Simulation summary

(1 1 0) La5AgIn4 surface (P4/mmm), 5.2 Å thick
functional: DFT-PBEsol
surface energy γ: 0.81 J m⁻²

(1 0 0) InAl2P2As surface (I-4m2), 8.0 Å thick
functional: DFT-r2SCAN
surface energy γ: 0.85 J m⁻²

(1 0 0) In5P3Sb2 surface (C2), 14.5 Å thick
functional: DFT-r2SCAN
surface energy γ: 0.79 J m⁻²

(1 1 0) Ti3Ir2Pt surface (P4/mmm), 8.1 Å thick
functional: SOGGA
remark: doubtful: it includes the strain energy of another functional's geometry
surface energy γ: 2.63 J m⁻²

(1 0 0) Sr2Ga3 surface (Fdd2), 15.6 Å thick
functional: SG4
remark: doubtful: it includes the strain energy of another functional's geometry
surface energy γ: 0.79 J m⁻²

GdBi (Fm-3m), (001) surface, 12.6 Å film
functional: CHGNet 0.3.0 (machine-learned potential)
surface energy γ: 0.25 J m⁻²

(11-20) Sc4GaAlN2 surface (P-6m2), 8.0 Å thick
functional: DFT-r2SCAN
surface energy γ: 1.55 J m⁻²

(1 1 0) Cu2SnSSe2 surface (Cmc21), 5.9 Å thick
functional: r2SCAN+D3(BJ)-ATM
surface energy γ: 0.48 J m⁻²

SrAsH (P21/m), (110) surface, 12.6 Å film
functional: PET-OMat-S (machine-learned potential)
surface energy γ: 0.28 J m⁻²

(10-10) Zr2Ga surface (P63/mmc), 12.5 Å thick
functional: DFT-PBEsol
surface energy γ: 2.07 J m⁻²

Ca2PN3 (Cmce), (001) surface, 16.8 Å film
functional: PET-OMAD-S (machine-learned potential)
surface energy γ: 1.19 J m⁻²

(1 0 0) Fe3Ir surface (Pmmn), 4.0 Å thick
functional: DFT-r2SCAN
remark: doubtful
surface energy γ: 2.10 J m⁻²

(1 0 1) Ca4Mg surface (I4/m), 11.1 Å thick
functional: DFT-HSE06
remark: doubtful: it includes the strain energy of another functional's geometry
surface energy γ: 0.60 J m⁻²

(10-10) alpha-uranium trioxide surface (P-3m1), 16.3 Å thick
functional: SevenNet-0 (machine-learned potential)
surface energy γ: 0.43 J m⁻²

(1 1 0) MoNi2Cu surface (P4/mmm), 7.3 Å thick
functional: DFT-HSE06
remark: doubtful: it includes the strain energy of another functional's geometry
surface energy γ: 2.31 J m⁻²

(1 0 0) Mg2HgZnSe4 surface (I-42m), 5.9 Å thick
functional: DFT-PBEsol
surface energy γ: 0.87 J m⁻²